First-principles data

[DFT-r2SCAN] eta-W4Co2C: volume dependence of the magnetic moment, ∂ln m/∂ln V = 1.86, bulk modulus B = 325 GPa